Calculated properties

Crystal, System, Theory, Remark, Result
W((CH3)3CN)2* → W((CH3)3CN)* + (CH3)3CN* on the W(110) surface, -, harmonic transition-state theory on r²SCAN+rVV10//rev-vdW-DF2, "the same calculation in rev-vdW-DF2 missed its lab check on barriers; no saddle, and the path may rise further", log10(kf/s⁻¹) at 200 °C 4.9; log10(kf/s⁻¹) at 300 °C 6.2; log10(kf/s⁻¹) at 400 °C 7.2
Ta(NH2)Br3(ads) → Ta(NH)Br3(ads) + H(ads) on ε-TaN(10-11) (N termination), -, harmonic transition-state theory on optB88-vdW//rev-vdW-DF2, the same calculation in rev-vdW-DF2 missed its lab check on barriers, log10(kf/s⁻¹) at 200 °C 3.0; log10(kf/s⁻¹) at 300 °C 4.8; log10(kf/s⁻¹) at 400 °C 6.0; log10 of the reverse reaction rate per site in s⁻¹ at unit coverages and 300 °C -4.2
AlH2* → AlH* + H* on the Al-terminated RuAl(100) surface, -, harmonic transition-state theory on r²SCAN+rVV10//rev-vdW-DF2, the same calculation in rev-vdW-DF2 missed its lab check on barriers, log10(kf/s⁻¹) at 200 °C 1.9; log10(kf/s⁻¹) at 300 °C 3.8; log10(kf/s⁻¹) at 400 °C 5.2; log10 of the reverse reaction rate per site in s⁻¹ at unit coverages and 300 °C 9.5
reaction SiCl* + H* → HCl* + Si* on Si-terminated tetragonal MoSi2(112) precovered with 14.5 O per nm², simulation cell of 1.24 nm² in the surface plane, harmonic transition-state theory on r²SCAN+rVV10//rev-vdW-DF2, "the same calculation in rev-vdW-DF2 missed its lab check on clean surfaces' barriers; the surface itself rearranges; the layer rearranges into a higher form than its reference, and a lower one may exist; the layer has a lower arrangement that the search missed; the barrier may be too high, as the path starts above the reactants' lowest state; may include a further rebuilding of the surface", "log₁₀(k1/s⁻¹), forward step, per site with θ = 1 for each adsorbed reactant, T = 200 °C -20.6; log₁₀(k1/s⁻¹), forward step, per site with θ = 1 for each adsorbed reactant, T = 300 °C -14.7; log₁₀(k1/s⁻¹), forward step, per site with θ = 1 for each adsorbed reactant, T = 400 °C -10.5; log10 of the reverse reaction rate per site in s⁻¹ at unit coverages and 300 °C 6.3"
elementary step SiBrCl3* + * → SiBrCl2* + Cl* on tetragonal WSi2(112) with Si termination, -, harmonic transition-state theory on RPBE//rev-vdW-DF2, "a lower path, on which other bonds change too, may exist; the reactant is unbound in this method, so this means little", log10(kf/s⁻¹) at 200 °C 4.6; log10(kf/s⁻¹) at 300 °C 6.2; log10(kf/s⁻¹) at 400 °C 7.3
the reaction SiH3OH* → SiH3* + OH* on Mo(110), -, harmonic transition-state theory on RPBE//rev-vdW-DF2, it probably has a faster way to split, log10(kf/s⁻¹) at 200 °C 5.1; log10(kf/s⁻¹) at 300 °C 6.4; log10(kf/s⁻¹) at 400 °C 7.3; log10 of the reverse reaction rate per site in s⁻¹ at unit coverages and 300 °C 5.9; log10 of the reactive sticking coefficient at 300 °C 0.0
reaction Rh(cod)(Cp)* → Rh(cyclo[CCHCHCHCH])(cod)* + H* on Rh(111) precovered with 5.7 NH per nm², "1.57 nm² cell, cod: 1,5-cyclooctadiene", harmonic transition-state theory on RPBE//rev-vdW-DF2, "may be too fast, as any rise to the separated fragments isn't counted; the reactant is unbound in this method, so this means little", log10(kf/s⁻¹) at 200 °C -1.4; log10(kf/s⁻¹) at 300 °C 1.0; log10(kf/s⁻¹) at 400 °C 2.8
reaction NiCp2* + O* → Ni(cyclo[CCHCHCHCH])(Cp)* + OH* on Ni(111), -, harmonic transition-state theory on rev-vdW-DF2, this method missed its lab check on barriers, "log₁₀(k1/s⁻¹), forward step, per site with θ = 1 for each adsorbed reactant, T = 200 °C 2.5; log₁₀(k1/s⁻¹), forward step, per site with θ = 1 for each adsorbed reactant, T = 300 °C 4.2; log₁₀(k1/s⁻¹), forward step, per site with θ = 1 for each adsorbed reactant, T = 400 °C 5.5; log10 of the reverse reaction rate per site in s⁻¹ at unit coverages and 300 °C -9.4"
"surface reaction SiH2N(CH3)2_ads → N(CH3)2_ads + SiH2_ads on CoSi2(111), Si termination", -, harmonic transition-state theory on rev-vdW-DF2, this method missed its lab check on barriers, log10(kf/s⁻¹) at 200 °C 5.8; log10(kf/s⁻¹) at 300 °C 7.1; log10(kf/s⁻¹) at 400 °C 8.1; log10 of the reverse reaction rate per site in s⁻¹ at unit coverages and 300 °C 9.4
CH3NCH2* → CH2NCH2* + H* on Al/Co-terminated CoAl(110), -, harmonic transition-state theory on r²SCAN+rVV10//rev-vdW-DF2, the same calculation in rev-vdW-DF2 missed its lab check on barriers; the slab's lower magnetic state isn't used, log10(kf/s⁻¹) at 200 °C 5.2; log10(kf/s⁻¹) at 300 °C 6.6; log10(kf/s⁻¹) at 400 °C 7.6; log10 of the reverse reaction rate per site in s⁻¹ at unit coverages and 300 °C 5.6; log10 of the reactive sticking coefficient at 300 °C 0.0
reaction C2H4* → 2 CH2* on Al-terminated γ-TiAl(110), -, harmonic transition-state theory on r²SCAN+rVV10//rev-vdW-DF2, the same calculation in rev-vdW-DF2 missed its lab check on barriers; the slab's lower magnetic state isn't used, log10(kf/s⁻¹) at 200 °C 3.1; log10(kf/s⁻¹) at 300 °C 4.9; log10(kf/s⁻¹) at 400 °C 6.1; log10 of the reverse reaction rate per site in s⁻¹ at unit coverages and 300 °C -6.3; log10 of the reactive sticking coefficient at 300 °C -8.6
CH3CH(CH3)NCH* → CH3C(CH3)NCH* + H* on Ni/Si-terminated NiSi(111), -, harmonic transition-state theory on RPBE//rev-vdW-DF2, -, log10(kf/s⁻¹) at 200 °C 1.0; log10(kf/s⁻¹) at 300 °C 3.0; log10(kf/s⁻¹) at 400 °C 4.4; log10 of the reverse reaction rate per site in s⁻¹ at unit coverages and 300 °C 0.5
"reaction CH2CCHCH(a) → CH2CCHC(a) + H(a) on PtSi(011), Si termination, b < a < c axis convention", -, harmonic transition-state theory on rev-vdW-DF2, this method missed its lab check on barriers, log10(kf/s⁻¹) at 200 °C -10.0; log10(kf/s⁻¹) at 300 °C -5.9; log10(kf/s⁻¹) at 400 °C -3.1; log10 of the reverse reaction rate per site in s⁻¹ at unit coverages and 300 °C 3.2
reaction MoH(Cp)* → MoH* + (Cp)* on Si-terminated Mo3Si(110), -, harmonic transition-state theory on r²SCAN+rVV10//rev-vdW-DF2, the same calculation in rev-vdW-DF2 missed its lab check on barriers, log10(kf/s⁻¹) at 200 °C -13.6; log10(kf/s⁻¹) at 300 °C -8.9; log10(kf/s⁻¹) at 400 °C -5.5; log10 of the reverse reaction rate per site in s⁻¹ at unit coverages and 300 °C 9.1
the reaction IrH(PF3)4* → Ir(PF3)4* + H* on Ir(111), -, harmonic transition-state theory on optB88-vdW//rev-vdW-DF2, "the same calculation in rev-vdW-DF2 missed its lab check on barriers; no saddle, as the path falls straight to the products; further bonds break past the saddle", log10(kf/s⁻¹) at 200 °C 10.2; log10(kf/s⁻¹) at 300 °C 10.4; log10(kf/s⁻¹) at 400 °C 10.5; log10 of the reverse reaction rate per site in s⁻¹ at unit coverages and 300 °C 5.1; log10 of the reactive sticking coefficient at 300 °C -0.3
reaction Ru(acac)2(CO)2* → Ru(acac)(CO)2* + acac* on Ru(0001) precovered with 1.9 acac per nm², "1.59 nm² cell, acac: acetylacetonate", harmonic transition-state theory on optB88-vdW//rev-vdW-DF2, "the same calculation in rev-vdW-DF2 missed its lab check on clean surfaces' barriers; a lower path may have been missed; DFT didn't follow the whole path; may be too fast, as any rise to the separated fragments isn't counted", log10(kf/s⁻¹) at 200 °C 4.5; log10(kf/s⁻¹) at 300 °C 6.2; log10(kf/s⁻¹) at 400 °C 7.4
CH2N* → HCN* + H* on the Si-terminated NbSi2(10-12) surface, -, harmonic transition-state theory on rev-vdW-DF2, this method missed its lab check on barriers; the surface itself rearranges, log10(kf/s⁻¹) at 200 °C 0.7; log10(kf/s⁻¹) at 300 °C 2.8; log10(kf/s⁻¹) at 400 °C 4.4
TiI2* → TiI* + I* on the Al-terminated Al3Ti(110) surface, -, harmonic transition-state theory on rev-vdW-DF2, this method missed its lab check on barriers; the program warned about an electronic state, log10(kf/s⁻¹) at 200 °C 5.0; log10(kf/s⁻¹) at 300 °C 6.2; log10(kf/s⁻¹) at 400 °C 7.1; log10 of the reverse reaction rate per site in s⁻¹ at unit coverages and 300 °C 11.2
the reaction Ni(dmap)* → Ni(CH3N(CH3)CH2C(CH3)O)* + H* on Si-terminated NiSi2(111), dmap: 1-dimethylamino-2-propoxide, harmonic transition-state theory on r²SCAN+rVV10//rev-vdW-DF2, "the same calculation in rev-vdW-DF2 missed its lab check on barriers; the barrier may be too low, as DFT didn't follow the whole path", log10(kf/s⁻¹) at 200 °C -1.6; log10(kf/s⁻¹) at 300 °C 1.0; log10(kf/s⁻¹) at 400 °C 2.9; log10 of the reverse reaction rate per site in s⁻¹ at unit coverages and 300 °C 6.7
reaction TaH3Cp2* + H* → TaH2Cp2* + H2* on Si-terminated TaSi2(10-12), -, harmonic transition-state theory on rev-vdW-DF2, this method missed its lab check on barriers, "log₁₀(k1/s⁻¹), forward step, per site with θ = 1 for each adsorbed reactant, T = 200 °C 3.2; log₁₀(k1/s⁻¹), forward step, per site with θ = 1 for each adsorbed reactant, T = 300 °C 4.9; log₁₀(k1/s⁻¹), forward step, per site with θ = 1 for each adsorbed reactant, T = 400 °C 6.1; log10 of the reverse reaction rate per site in s⁻¹ at unit coverages and 300 °C -1.1"
the reaction Mo(NH2)F4* → Mo(HF)(NH)F3* on Mo/N-terminated β-Mo2N(001), -, harmonic transition-state theory on optB88-vdW//rev-vdW-DF2, the same calculation in rev-vdW-DF2 missed its lab check on barriers, "log10(kf/s⁻¹) at 200 °C -1.6; log10(kf/s⁻¹) at 300 °C 1.0; log10(kf/s⁻¹) at 400 °C 2.8; log10 kb(300 °C) in s⁻¹, backward reaction 9.3"
the reaction SiH3OCH(CH3)2* → CH3CH(CH3)O* + SiH3* on Si-terminated C54-TiSi2(111), -, harmonic transition-state theory on r²SCAN+rVV10//rev-vdW-DF2, "the same calculation in rev-vdW-DF2 missed its lab check on barriers; a lower path, on which other bonds change too, may exist; the barrier may be too low, as DFT didn't follow the whole path; DFT didn't follow the whole path", log10(kf/s⁻¹) at 200 °C 3.7; log10(kf/s⁻¹) at 300 °C 5.0; log10(kf/s⁻¹) at 400 °C 5.9; log10 of the reverse reaction rate per site in s⁻¹ at unit coverages and 300 °C 3.4; log10 of the reactive sticking coefficient at 300 °C -6.3
surface reaction TiNCl2(ads) → TiCl2(ads) + N(ads) on TiN(100) with mixed N/Ti termination, -, harmonic transition-state theory on optB88-vdW//rev-vdW-DF2, the same calculation in rev-vdW-DF2 missed its lab check on barriers, log10(kf/s⁻¹) at 200 °C -18.2; log10(kf/s⁻¹) at 300 °C -12.7; log10(kf/s⁻¹) at 400 °C -8.9; log10 of the reverse reaction rate per site in s⁻¹ at unit coverages and 300 °C 11.2
the reaction Sc(acac)* + H* → Sc* + Hacac* on Sc/Si-terminated ScSi(010) (axes c < a < b), "Hacac: acetylacetone (enol), acac: acetylacetonate", harmonic transition-state theory on r²SCAN+rVV10//rev-vdW-DF2, "the same calculation in rev-vdW-DF2 missed its lab check on barriers; the program warned about an electronic state; the saddle is only one stage's, and another may be higher; DFT didn't follow the whole path", "log₁₀(k1/s⁻¹), forward step, per site with θ = 1 for each adsorbed reactant, T = 200 °C -25.4; log₁₀(k1/s⁻¹), forward step, per site with θ = 1 for each adsorbed reactant, T = 300 °C -18.7; log₁₀(k1/s⁻¹), forward step, per site with θ = 1 for each adsorbed reactant, T = 400 °C -14.0; log10 of the reverse reaction rate per site in s⁻¹ at unit coverages and 300 °C 10.4"